## amorphous GeSe, reaction Ge-Se + HCl → Ge-Cl + H-Se of one molecule with one Ge-Se bond, at one 2.4 Å bond picked as typical, with the attacked Ge bonded to 4 Se, and the leaving Se to 2 Ge at an angle of 98° to the bond, before the molecule comes
r²SCAN+rVV10 results
remark: a learned potential made the glass
Bader charge of the attacked Ge: 0.94 e
Bader charge of the leaving Se: -0.54 e